Simulation summary

ZrSi2 in Cmcm, slip by [001] on (010), between atomic planes 1.54 Å apart, axes c < a < b; PBEsol on r2SCAN geometries (remark: not checked against measurements); unstable SFE with out-of-plane relaxation only 2388 mJ/m²